## an interstitial O2 molecule in amorphous Ga-Zn oxide (Ga:Zn = 1:1)
r²SCAN results
remark: a learned potential made the glass; not checked against measurements; it may sooner change its charge at most sites; a lower hop is often missed; one hop doesn't show how mobile it is
standard deviation across sites next to voids of the minimum single-jump diffusion barrier of O₂ (q = 0): 0.45 eV

## an interstitial N2 molecule in amorphous In-Ga-Zn oxide (In:Ga:Zn = 5:1:3)
r²SCAN results
remark: a learned potential made the glass; not checked against measurements; a lower hop is often missed; one hop doesn't show how mobile it is
standard deviation across sites next to voids of the minimum single-jump diffusion barrier of N₂ (q = 0): 0.78 eV

## amorphous InGaZnO₄ containing one interstitial O₂ molecule
HISS results
remark: a learned potential made the glass; not checked against measurements; it may sooner change its charge at most sites; a lower hop is often missed; one hop doesn't show how mobile it is; the sites that gave a value needn't be typical
standard deviation across sites next to voids of the minimum single-jump diffusion barrier of O₂ (q = 0): 0.77 eV

## an interstitial O2 molecule in amorphous Ga-Zn oxide (Ga:Zn = 5:1)
HISS results
remark: a learned potential made the glass; not checked against measurements; it may sooner change its charge at most sites; a lower hop is often missed; one hop doesn't show how mobile it is
standard deviation across sites next to voids of the minimum single-jump diffusion barrier of O₂ (q = 0): 1.07 eV

## an interstitial N2 molecule in amorphous In-Zn oxide (In:Zn = 5:1)
HSE06 (relaxed in HSE06) results
remark: a learned potential made the glass; not checked against measurements; a lower hop is often missed; one hop doesn't show how mobile it is
standard deviation across sites next to voids of the minimum single-jump diffusion barrier of N₂ (q = 0): 0.83 eV